Simulation summary

compound; symmetry; system; theory; remark; specific surface energy [J m⁻²]
HfTiN (100); Pmn2_1, No. 31; 7.8 Å film; PET-OMat-S (machine-learned potential); -; 2.27
Al2B3As5 (11-20); R3m, No. 160; 7.2 Å film; DFT (PBE); doubtful: it includes the strain energy of another functional's geometry; 0.58